Computed values

orthorhombic CaZnMg$_{2}$O$_{4}$ (Pmm2); MS-PBEl; energy of mixing from CaMgO2 and ZnMgO2 in the Pmmn structure 31.33 meV/atom